DFT results

| Crystal | Space group | System | Functional | Surface energy [J/m2] | experiment |
|---|---|---|---|---|---|
| zinc-blende TeZn(110) | - | - | DFT-r2SCAN | 0.32 | surface energy = 0.56 J/m² ((110) face, fracture energy, fracture experiments) |
| PrRh2Si2 | I4/mmm | (104) surface | DFT-r2SCAN | 1.60 | - |
| tetragonal Cl₂OPd₂(110) | I4₁/amd | - | r2SCAN+rVV10 | 0.66 | - |
| Sr2CuO2Cl2 | I4/mmm | (001) surface | r2SCAN+rVV10 | 0.26 | - |
| La2CuGe2 | C2/m | (20-1) surface | DFT-r2SCAN | 0.69 | - |
| orthorhombic B₂NbNi(201) | Pnma | no spin | DFT-r2SCAN | 3.05 | - |
| hexagonal perovskite BaLa₄O₁₅Ti₄(01-16) | - | - | DFT-r2SCAN | 1.11 | - |
| hexagonal CdCuSc(30-32) | P-62m | - | DFT-PBEsol | 1.35 | - |
| cubic Nb₆SbSn(100) | Pm-3 | - | DFT-r2SCAN | 2.10 | - |
| CaH2 | Fm-3m | (111) surface | DFT-r2SCAN | 0.40 | - |
| M'-fergusonite HoO₄Ta(010) | - | - | DFT-r2SCAN | 0.84 | - |
| tetragonal Ag₇Pd₂Pr(115) | P4/mmm | - | DFT-r2SCAN | 0.98 | - |
| KLa5Ti5O18 | R3 | (0001) surface | DFT-r2SCAN | 0.91 | - |
| Ho₂O₇Zr₂ pyrochlore(110) | - | - | DFT-r2SCAN | 1.32 | - |
| Nb6GaTe | Pm-3 | (111) surface | DFT-PBEsol | 2.16 | - |
| rock-salt PbPo(100) | - | - | r2SCAN+rVV10 | 0.33 | - |